First-principles data

[r2SCAN+rVV10] V-terminated VB2(0001) covered by Ir(111): work of separation = 6.22 J m-2, adhesion work (no more than twice the surface energy of the metal) = 5.81 J m-2, angle of contact = 0 deg, interface spacing = 2.15 Å
[r2SCAN+rVV10] orthorhombic NiGe(001) with an orthorhombic Ru4Si3(010) overlayer: work of separation = 2.99 J m-2, minimum interfacial distance = 2.30 Å, Φ(Ru4Si3) − Φ(NiGe) = 0.32 eV